At the r²SCAN level, Cs10BiAsS8Cl4 (101) in Imm2 shows a surface energy of 0.14 J/m².
According to r²SCAN, Ba8Sr7RuO2(O2)15 in P1 has a formation energy of -1.96 eV atom⁻¹.
According to HSE, HfGe2O6 in C2/c has an electron complexity factor (HSE06) of 1, a me* (HSE06, lightest direction) of 0.43 m0, a HSE06 electron effective mass along the heaviest direction of 0.84 m0, a minimum vertical separation between the two lowest conduction bands near the CBM (HSE06) of 1.59 eV, an assured electron Fermi-surface complexity factor Nv*K* at the HSE06 level of 1 and an assured DOS mass md* for electrons from HSE06 of 0.55 m0.
At the HSE level, uzonite (As4S5) shows a computed direct band gap of 2.79 eV and a bandgap calculated with spin–orbit coupling (SOC) of 2.52 eV.
At the r²SCAN+rVV10, without spin-orbit coupling, over all directions level, InAlS3 in P61 shows a CBM effective mass of 0.76 m0.
According to r²SCAN, ZnNiPt2O6 in R3 has a formation energy of -0.92 eV atom⁻¹.
At the r²SCAN level, AgCuZnSiTe4 (110) in I-4 shows a r2SCAN E_ads(H2, molecular) of -0.16 eV.
At the r²SCAN level, V2Mo13 (01-1) in P-1 shows a surface energy of 3.20 J/m².
At the r²SCAN level, the (40-1) surface of Zn16Si16Sb31As in C2 (remark: may be polar) shows a surface energy of 0.70 J/m².
At the r²SCAN level, Ba5SrTa36O96 in C2 shows a net magnetic moment μ of 0.00 Bohr magnetons per atom.
At the r²SCAN+U level, Na2Mn(SO4)2 in C2/c shows a net magnetic moment μ of 0.00 Bohr magnetons per atom.
According to the study of doping limits (r²SCAN, against HSE06's band edges), Tl2HgSnSe4 in I-42m has a depth of the n-type pinning level below the bottom of the conduction band of 0.40 eV.
According to HSE06 with spin-orbit coupling where it matters, over all directions, Ga7AlO12 in P-1 has a CBM effective mass of 0.30 m0.
At the r²SCAN+rVV10, averaged at 300 K level, BaBiO2Cl in Cmcm shows an average effective mass of holes of 2.76 m0.
At the r²SCAN level, the (100) surface of Gd3BiO3 in C2/m shows a surface energy of 0.72 J/m².
According to r²SCAN, ordered Cd0.5Zn0.5Te0.75Se0.25 in C2 has a density ρ of 5.64 g/cm^3, an energy relative to the most stable decomposition products of 25 meV atom⁻¹ and an E_coh of 2.42 eV atom⁻¹.